Compound  Symmetry  Case  Functional  Remark  Result
beta-Ga2O3  C2/m, #12  complex formed by a Ga vacancy defect and a substitutional F impurity at the O site, on the Ga site with 4 O neighbours at a mean 1.84 Å and the O site with 3 Ga neighbours at a mean 1.91 Å, net spin 1 μB at charge -1 and 0 μB at charge -2, in a metastable form at charge -2  r2SCAN + one-dimensional multiphonon theory with HSE06 coupling  the host also self-traps holes; from an extrapolated curve; other routes probably dominate; such values missed their lab check badly, and real capture can be far faster  direct multiphonon hole capture cross-section at room temperature, charge state -2 3e-15 cm²
rutile TiO2  P4_2/mnm, #136  substitutional Ru impurity at the Ti site, charge -1, spin 1/2, about D2h symmetry, nucleus: Ti with 6 O at 1.94 to 2.01 Å, 3.57 Å from the atom with the most spin, mean of 4 alike  HSE06  hardly checked against measurements for such a metal  ⁴⁷Ti isotropic hyperfine coupling constant 0.66 MHz; ⁴⁷Ti anisotropic hyperfine coupling b (A∥ = a + 2b) 0.15 MHz
Si  -  complex formed by substitutional Zn and substitutional Zn, net spin 1 μB at charge -1 and 0 μB at charge -2  r²SCAN  depends on the cell's size; such energies were too low in their lab check  Eem for electron capture at q = -1 (vertical, if radiative) 0.27 eV; vertical defect-to-conduction-band transition energy, initial charge -2 0.32 eV; vertical emission energy for radiative hole capture at charge state -2 0.45 eV; vertical valence-band-to-defect transition energy, initial charge -1 0.50 eV
α-cristobalite SiO2(101) with 4.9 single silanols per nm²  -  band of the antisymmetric Si-C stretch of CH3 bonded to Si (mixed with the rock of CH3 bonded to Si; 2 modes per cell) at the reacting site before the step O-SiMe3* + AlCl3 → O-AlCl2* + SiMe3Cl (earlier: SiMe3(NMe2) binds at O-H and loses NMe2 as HNMe2), 1.6 nm² cell  PBEsol  not checked against measurements; less sure, as it couples to atoms that were held  surface-normal component of the infrared intensity per cell 0.2 km/mol
T-phase (P42/nmc) Hf0.5Zr0.5O2 (101) film with 6 layers of metal ions and vacuum on both sides  -  indexed on a 3.6 × 3.6 × 5.2 Å cell, Hf and Zr in alternate planes, bare, doped with 1 Ce for Hf per 45 Å² cell, dopants in the outermost cation layer  r2SCAN+rVV10  this method missed its lab check  E(Ce at site) − E(Ce at mid-film), negative if favorable -1.116 eV per Ce
the aqueous equilibrium [Mn(C2H6O7P2)(H2O)4] ⇌ [Mn(C2H5O7P2)(H2O)4]⁻ + H⁺  -  ligand, in any protonation state: 1-hydroxyethane-1,1-diphosphonate  r2SCAN-D4/SMD//B3LYP-D4 with 12 explicit outer waters  the same calculation in ωB97M-V/SMD missed its lab check; the method's mean absolute error on like measurements is 2.6 log units  pK_a at 25 °C 4.5
amorphous In-Zn mixed oxide with a molar In-to-Zn ratio of 5:1  -  O atom (bonded to 3 In and 1 Zn at 1.98 to 2.39 Å), defect-free, quenched sample 3  r2SCAN with semicore states  such values missed their lab check; a learned potential made the glass  ¹⁷O quadrupole coupling C_Q (eQV_zz/h) 1.64 MHz
AlN  -  substitutional Sb impurity at the N site, charge +3, spin 3/2, about C3v symmetry, nucleus: Al with 4 N at 1.85 to 1.91 Å, 4.93 Å from the atom with the most spin, mean of 6 alike  r2SCAN on HSE06 geometries  the ground state is unsure  ²⁷Al nuclear quadrupole coupling constant (NQCC) -5.12 MHz; Voronoi spin population of the atom 0.008 electrons
Al(CH3)2Cl* → Al(CH3)2* + Cl* on F-precovered Al/Ir-terminated IrAl(110) (9.8 F/nm²)  -  1.02 nm² cell  harmonic transition-state theory on rev-vdW-DF2  this method missed its lab check on clean surfaces' barriers; the layer has a lower arrangement that the search missed; the saddle has no imaginary mode on a rigid slab; the surface itself rearranges; the layer rearranges into a higher form than its reference, and a lower one may exist; the search may have missed a lower arrangement of the layer; may include a further rebuilding of the surface; may be too fast, as any rise to the separated fragments isn't counted  log10(reaction probability per collision from the gas) at 300 °C, site blocking by the layer ignored 0.0
amorphous In-Ga-Zn oxide (In:Ga:Zn = 3:2:1)  -  O atom (bonded to 2 Ga and 1 Zn at 1.83 to 2.04 Å), defect-free, quenched sample 7  r2SCAN with semicore states  such values missed their lab check; a learned potential made the glass  ¹⁷O quadrupole coupling C_Q (eQV_zz/h) 5.48 MHz
amorphous In-Ga-Zn oxide (In:Ga:Zn = 3:1:1)  -  O atom (bonded to 3 In and 1 Zn; 3.64 Å from the defect) at an O vacancy with one H 2.1 Å away (charge -1; as H on metal; the missing O was bonded to 1 In and 3 Zn; the metals nearest to the vacant site are Zn at 1.6 Å, Zn at 1.9 Å, In at 2.0 Å, Zn at 2.7 Å and Zn at 3.3 Å)  r²SCAN  such values missed their lab check; a learned potential made the glass; it may ionize in a larger cell; metals trap two of the electrons, and in HSE06 such forms are almost never as stable as charge +1  ¹⁷O quadrupole coupling C_Q (eQV_zz/h) 2.33 MHz; electric field gradient asymmetry parameter 0.54
gaseous CuH  -  name: copper monohydride  binary-encounter-Bethe (BEB) theory on G0W0 levels//ωB97X-D3(BJ)  not checked against measurements  electron-impact ionization rate constant (Maxwellian EEDF, Te = 2 eV) 1.7e-16 m³/s; electron-impact ionization rate constant (Maxwellian EEDF, Te = 3 eV) 1.2e-15 m³/s; electron-impact ionization rate constant (Maxwellian EEDF, Te = 5 eV) 6.8e-15 m³/s; electron-impact ionization rate constant (Maxwellian EEDF, Te = 10 eV) 3.1e-14 m³/s
the reaction MoH2Cp2* → MoH2(cyclo[CCHCHCHCH])(Cp)* + H* on Si-terminated tetragonal MoSi2(112) precovered with 3.6 N(CH3)2 per nm²  -  1.65 nm² cell  rev-vdW-DF2  this method missed its lab check on clean surfaces' barriers  Ea from the adsorbed reactant 1.38 eV; transition-state energy relative to the gas-phase reactant 0.90 eV
reaction Ru(PhEt)(chd)* → Ru(PhEt)* + chd* on Ru(0001) precovered with 0.6 PhEt per nm²  -  1.59 nm² cell, PhEt: ethylbenzene, chd: 1,3-cyclohexadiene  RPBE//rev-vdW-DF2  the barrier may be too high, as the path starts above the reactants' lowest state; further bonds break past the saddle  transition-state energy relative to the gas-phase reactant 4.94 eV
ferroelectric orthorhombic HfO2  -  complex formed by a substitutional N impurity at the O site and a substitutional Al impurity at the Hf site, charge +1, spin 1/2, on the O site with 3 Hf at a mean 2.10 Å, about C1 symmetry, nucleus: Hf with 6 O at 2.03 to 2.20 Å and 1 N at 2.34 Å, 2.34 Å from the atom with the most spin  r2SCAN on HSE06 geometries  the electron may be partly the host's own; the isotropic part lacks core polarization  ¹⁷⁷Hf isotropic hyperfine parameter a_iso -17.0 MHz; dipolar ¹⁷⁷Hf hyperfine coupling constant T (A∥ = a_iso + 2T) -0.66 MHz
Ni2Al3  P-3m1  F trapped at a vacancy of Ni  r²SCAN  not checked against measurements  log10 of the vacancy-to-host-atom ratio at which half of the fluorine is trapped at 100 °C -14.9; log10 of the vacancy-to-host-atom ratio at which half of the fluorine is trapped at 400 °C -8.5; log10 of the vacancy-to-host-atom ratio at which half of the fluorine is trapped at 800 °C -5.5